Calculated properties

Task: estimate the r2SCAN meta-GGA result for missing oxygen atom in amorphous In-Ga-Zn oxide with In, Ga and Zn in the atomic ratio 1:3:2 (model 2 (168 atoms/cell), Fermi level at E<sub>C</sub>, reservoir ½O<sub>2</sub>) (remark: a learned potential made the glass; not checked against measurements).
Answer: formation energy of the energetically most favourable site, charge 0 2.87 eV

Task: estimate the PBEsol on HSE06 geometries result for Fe on the Sn site (FeSn) in rutile stannic oxide (charge +1, spin 3/2, about D2h symmetry, nucleus: O with 1 Fe at 1.93 Å and 2 Sn at 2.12 Å, 1.93 Å from the atom with the most spin, mean of 2 alike) (remark: the ground state is unsure).
Answer: isotropic ¹⁷O HFCC -2.60 MHz, ¹⁷O axial hyperfine parameter b with A∥ = a + 2b 3.64 MHz and net spin within the atom's Voronoi cell 0.047 electrons

Task: estimate the DFT-LDA result for anatase TiO<sub>2</sub> co-doped with 1 Y substituting for Ti and 1 interstitial Li per 8 formula units (lowest-energy configuration found, zero stress, space group Cm, ideal anatase axes with a ≤ b) (remark: the same calculation in PBEsol on the r2SCAN+rVV10 structure missed its lab check; functionals give different space groups).
Answer: ion-clamped dielectric constant in the a direction 6.20, optical dielectric constant along the b axis 6.11 and cc component of the high-frequency dielectric tensor ε<sub>∞</sub> 5.55

Task: estimate the rev-vdW-DF2 on r2SCAN+rVV10 geometries result for the reaction Hf-O + H2O → Hf-OH + H-O of one molecule with one Hf-O bond in amorphous phase of HfAl<sub>2</sub>O<sub>5</sub> (minimum over the sampled bonds of this type) (remark: the same calculation in r2SCAN+rVV10 missed its lab check on reaction energies; a learned potential made the glass; the search is unsure in glasses with a metal; the attacked bond doesn't fully break).
Answer: reaction energy relative to the gas-phase molecule and the pristine glass (negative = exothermic) -1.27 eV

Task: estimate the HSE06 hybrid DFT result for wurtzite Zn<sub>0.67</sub>Mg<sub>0.33</sub>O doped with Zr (4.17% of cation sites), charge-compensated by cation vacancies (4.17% of cation sites) (zero stress, one Zn<sub>28</sub>Mg<sub>16</sub>Zr<sub>2</sub>O<sub>48</sub> special quasirandom structure (SQS), single-domain) (remark: not checked against measurements).
Answer: piezoelectric coefficient e<sub>33</sub> 1.43 C m⁻², piezoelectric coefficient e<sub>31</sub> -0.44 C m⁻², piezoelectric coefficient e<sub>15</sub> -0.34 C m⁻² and e<sub>31</sub>,f -1.38 C m⁻²

Task: estimate the HISS result for a Si vacancy near the Si<sub>4</sub>O<sub>5</sub>N<sub>2</sub>/Si(001) interface (Δz = 1.8 Å into Si from interface 2, site with coordination 4 (all Si)) (remark: one site in one model; a metastable level in HSE06; includes a wider rearrangement of the stack; not converged with the cell's size; the same calculation in HSE06 missed its lab check).
Answer: +2/+1 CTL with respect to the VBM of Si 0.05 eV and +1/0 CTL with respect to the VBM of Si 0.07 eV

Q: What does scalar-relativistic r2SCAN give for the isolated neutral Be–Br diatomic system (lowest-energy electronic state found)?
A: The highest occupied molecular orbital energy at a separation of 1.4 Å is -4.64 eV, the highest occupied molecular orbital energy at a separation of 1.5 Å is -4.76 eV and the highest occupied molecular orbital energy at a separation of 1.6 Å is -4.90 eV.

Task: estimate the RPBE//rev-vdW-DF2 result for the surface reaction SiClCH2CHCH2_ads → SiCH2CHCH2_ads + Cl_ads on CoSi(100), Co/Si termination (remark: not checked against measurements).
Answer: energy of reaction with all species adsorbed separately 0.18 eV

Task: estimate the RPBE//rev-vdW-DF2 result for CoO(CH<sub>2</sub>CHCH<sub>2</sub>)(ads) → CoO(ads) + CH<sub>2</sub>CHCH<sub>2</sub>(ads) on Co(0001).
Answer: E<sub>TS</sub> − E<sub>IS</sub>, with the adsorbed reactant as initial state 0.97 eV

Task: estimate the optB88-vdW//rev-vdW-DF2 result for MoOCl adsorbate on the silicon-terminated (112) face of tetragonal-phase MoSi<sub>2</sub> (remark: the same calculation in rev-vdW-DF2 missed its lab check).
Answer: E<sub>ad</sub> (negative = bound) -5.59 eV and reaction energy to form it from solid molybdenum and gaseous HCl, H<sub>2</sub>O and H<sub>2</sub> -2.42 eV

Q: What does rev-vdW-DF2//r2SCAN+rVV10 give for the reaction O-H* + GaCl3 → O-GaCl2* + HCl on amorphous Al2O3 with 7.2 OH per nm² (1.11 nm² cell) (remark: not checked against measurements; one patch of a glass that a learned potential made; other bonds change too; the slab has a lower form)?
A: The reaction energy from the separated reactants to the adsorbed products is -0.91 eV, the energy of the separated products relative to the separated reactants is -0.57 eV and the energy of desorption of the volatile product is 0.34 eV.

Q: What does HSE06-D3(BJ)//r2SCAN+rVV10 give for the reaction O-H* + butanal → O-(butanal·H)* on amorphous HfO2 with 6.7 OH per nm² (1.19 nm² cell) (remark: r2SCAN+rVV10 missed its lab check on barriers; one patch of a glass that a learned potential made; other bonds change too)?
A: The activation energy from the adsorbed state is 0.68 eV and the transition-state energy referenced to the reactants at infinite separation is -0.55 eV.

Q: What does transition-state theory on PBE0-D3(BJ) give for the gas-phase reaction SiH3(NiPr2) → SiH4 + iPrN=CMe2 (remark: not checked against measurements)?
A: The log10 k∞ (s⁻¹) at 200 °C is -18.3, the log10 k∞ (s⁻¹) at 300 °C is -12.8 and the log10 k∞ (s⁻¹) at 400 °C is -9.0.

Task: estimate the r2SCAN with HSE06 band edges + a polaron self-interaction correction result for Sn on the Se site (SnSe) in zinc-blende ZnSe in No. 216 (optimal growth conditions for doping, Sn at 0 eV and Se at -1.7 eV on a chemical-potential scale where the pure elements are 0) (remark: not checked against measurements).
Answer: defect formation energy at the valence band maximum (q = -1) 4.09 eV

Q: What does r2SCAN-D4/SMD//B3LYP-D4 give for the aqueous cleavage of the Si-N bond of Si(OPO(OH)2)(OH)2-NHSiH3 (a cluster model of nitride in phosphoric acid) by OH⁻ (3 further explicit waters, etchant at 1 mol/L, associative path) (remark: this method missed its lab check)?
A: The reactant-complex free energy at 25 °C, referenced to the free reactants is -97.8 kJ mol⁻¹, the G(TS1) − G(separated reactants) for Si–O bond formation with H transfer at 25 °C is -39.2 kJ mol⁻¹, the ΔG<sub>IM</sub> relative to the sum of the isolated reactants (adduct intermediate, T = 25 °C) is -96.4 kJ mol⁻¹, the Gibbs free energy of TS2 (Si–N bond cleavage) relative to the separated reactants at 25 °C is -80.3 kJ mol⁻¹ and the product-complex free energy at 25 °C, referenced to the free reactants is -126.2 kJ mol⁻¹.

Q: What does r2SCAN+rVV10 give for a single Mo adatom on Cu(111) with Al in a quarter of its top layer (remark: the added element's arrangement is assumed)?
A: The nearest Cu neighbor distance at the minimum-energy binding site is 2.57 Å, the Δz from the clean surface's topmost atom, at the most stable binding site is 1.91 Å, the Bader charge at the lowest-energy site is 0.40 e and the absolute Hirshfeld spin moment of the adatom at its most stable site is 4.02 Bohr magnetons.

Q: What does r2SCAN+rVV10 give for a free-standing (110) film of 10 cation layers cut from zinc blende (F-43m) ZnO (indexing cell: 4.5 × 4.5 × 4.5 Å, adsorbates: none) (remark: this method missed its lab check)?
A: The expansion (+) or contraction (−) of the 1–2 cation layer spacing relative to bulk (numbering starts at the outermost layer, both faces averaged) is -17.4 %, the expansion (+) or contraction (−) of the 2–3 cation layer spacing relative to bulk (numbering starts at the outermost layer, both faces averaged) is 4.5 %, the expansion (+) or contraction (−) of the 3–4 cation layer spacing relative to bulk (numbering starts at the outermost layer, both faces averaged) is -1.9 %, the expansion (+) or contraction (−) of the 4–5 cation layer spacing relative to bulk (numbering starts at the outermost layer, both faces averaged) is 1.1 % and the expansion (+) or contraction (−) of the 5–6 cation layer spacing relative to bulk (numbering starts at the outermost layer, both faces averaged) is -0.8 %.

Task: estimate the r2SCAN meta-GGA result for an O atom (bonded to 3 In and 1 Ga; to 2 In and 1 Ga without the defect; 3.60 Å from the defect) at an O vacancy holding one H (charge -1; as H on metal; the missing O was bonded to 4 In; nearest metals Ga at 1.6 Å, In at 2.2 Å, In at 2.3 Å, In at 2.6 Å and In at 3.7 Å) in amorphous In-Ga mixed oxide with a molar In-to-Ga ratio of 3:1 (remark: not checked against measurements; a learned potential made the glass; it may ionize in a larger cell; metals trap two of the electrons, and in HSE06 such forms are almost never as stable as charge +1; without the cell's charged background, about 0.2 eV higher per unit of positive charge; with the core hole its sign may differ).
Answer: initial-state O 1s core-level binding energy shift relative to the O average in the defect-free film 0.67 eV and initial-state oxygen 1s core-electron binding energy minus that of the same atom without the defect 0.18 eV

Task: estimate the r2SCAN on HSE06 geometries result for Hf on the Si site (HfSi) in beta-trisilicon tetranitride (charge -1, spin 1/2, about Cs symmetry, nucleus: N with 2 Si at 1.65 to 1.68 Å and 1 Hf at 2.00 Å, 2.0 Å from the atom with the most spin, mean of 2 alike).
Answer: ¹⁴N nuclear quadrupole coupling constant 1.33 MHz and net spin within the atom's Voronoi cell 0.046 electrons

Task: estimate the ωB97M-V//ωB97X-D3(BJ) result for the dissociation of Al(O)H into AlH and O in the gas phase (remark: not checked against measurements).
Answer: energy required to break the bond at T = 0 K 5.09 eV

Q: What does r2SCAN with HSE06 band edges give for Hf on the Si site (HfSi) in 4H-carborundum in No. 186 (Wyckoff site 2a, coordination number 4 with C ligands, mean distance 1.88 Å, optimal growth conditions for this dopant, elemental-referenced chemical potentials -1.65 eV (Hf) and -0.07 eV (Si)) (remark: not checked against measurements)?
A: The defect formation energy at the valence band maximum (q = 0) is 3.12 eV and the ΔH<sub>f</sub> (E<sub>F</sub> = E<sub>VBM</sub> + E<sub>g</sub>/2) is 3.12 eV.

Q: What does r2SCAN-D4//ωB97X-D3(BJ) give for the gas-phase dissociative ionization e⁻ + MeCpH → C6H7 (SMILES [CH2]C1=CC=CC1) + H⁺ + 2 e⁻ (parent molecule: 1-methylcyclopentadiene)?
A: The 0 K thermochemical limit for the reaction is 16.78 eV.

Task: estimate the PBEsol with a finer k-mesh on r2SCAN+rVV10 geometries result for a short-circuited Pt(111)/wurtzite Al<sub>0.67</sub>Sc<sub>0.33</sub>N(0001)/Pt(111) capacitor (8 cation planes thick, ordered alloy with zigzag chains of the rarer cation, fcc Pt strained to fit the film, abrupt single-domain model, with 2/3 N added for each outermost cation at its top interface, polarized away from the top interface) (remark: the same calculation in HSE06 missed its lab check; an electrode reconstructed).
Answer: Φ<sub>n</sub> (P pointing away from the interface) 1.97 eV, φ<sub>Bn</sub> at the interface where P points from the film into the electrode 1.79 eV, hole barrier Φ<sub>h</sub> at the interface with negative bound polarization charge 0.81 eV and p-type Schottky barrier with polarisation pointing towards the interface 0.99 eV

Task: estimate the rev-vdW-DF2 result for an overlayer of SiF on Si-terminated NbSi<sub>2</sub>(10-12) (cell cross-section 1.53 nm^2).
Answer: work function of the adsorbate-covered surface at 7.8 per nm² 6.09 eV, mean Bader partial charge summed over each adsorbate, at 7.8 adsorbates per square nanometer -0.13 e, work function of the adsorbate-covered surface at 9.8 per nm² 6.18 eV and mean Bader partial charge summed over each adsorbate, at 9.8 adsorbates per square nanometer -0.11 e